{"formula": "slab model of the cubic HfO₂ (111) surface (Fm-3m, free-standing, 5 cation layers)", "case": "4 H₂O(ads) per side per cell, cell area 44 Å²", "xc": "LDA on r2SCAN+rVV10 geometries", "remark": "the same calculation in r2SCAN+rVV10 missed its lab check; the film left that phase as it relaxed, and what it became depends on the search; the bare film was held to its symmetry", "ΔE per adsorbed H₂O with respect to the clean film (negative when adsorption is favored) [eV]": -1.431}
{"formula": "freestanding ZrO₂ membrane with (100) faces and 8 cation layers, derived from the tetragonal P42/nmc polymorph", "case": "both surfaces with 3 × (2 F in place of one O) per 37 Å² cell each, indexed to a 3.6 Å × 3.6 Å × 5.2 Å cell", "xc": "one-shot HSE06 on r2SCAN+rVV10 orbitals and geometries", "remark": "not checked against measurements; it may have no barrier to the lower form; rough, as the bare film leaves this phase; only metastable", "substitution energy per O replaced with 2 F, relative to the clean slab, with HF as reactant and H₂O as by-product (negative if exothermic) [eV]": -1.541}